Computed values

cuprite (cuprous oxide), point defect Mg$_\text{Cu}$, in the growth that favours it most / r2SCAN with HSE06 band edges / E$_{form}$ (E$_{F}$ at midgap): 2.58 eV
Ti4VRh3 [I4/mmm], (101) surface, ending in half a plane of Rh over Ti and V and, on the other side, ending in half a plane of Rh over Ti, Rh, Ti and Rh / r2SCAN / surface energy γ̄ (mean of top and bottom surfaces): 2.54 J m⁻² / mean direction-averaged surface stress (tensile positive): 1.8 N/m
fergusonite lanthanum niobate, point defect Cr$_\text{Nb}$ / HSE06 / (+/0) donor level above the valence band: 2.05 eV / (+/0) donor level below the conduction band: 3.32 eV / (0/-) acceptor level above the valence band: 2.60 eV / (0/-) acceptor level below the conduction band: 2.76 eV / (-/2-) double acceptor level above the valence band: 3.83 eV / (-/2-) double acceptor level below the conduction band: 1.54 eV
S2 Sc3 Se2 [C2/m, monoclinic], (100) surface, terminated by half a plane of Sc over SeS / r2SCAN / work function Φ: 2.28 eV